DFT results

Task: estimate the r²SCAN result for interstitial O in amorphous In2O3 (charge -2, as an oxide ion, with O bonded to In at 2.02 Å, In at 2.04 Å, In at 2.17 Å) (remark: a learned potential made the glass).
Answer: largest harmonic vibrational wavenumber with only the defect atoms free to move 665 1/cm and q_Bader of that O -1.27 e

Q: What does r²SCAN give for Cl_i in a-In-Ga-Zn-O (In:Ga:Zn = 2:1:1) (charge -1, as a chloride ion, with Cl bonded to Zn at 2.42 Å, In at 2.55 Å, Zn at 2.69 Å) (remark: a learned potential made the glass)?
A: The largest harmonic vibrational wavenumber with only the defect atoms free to move is 258 1/cm and the q_Bader of that Cl is -0.66 e.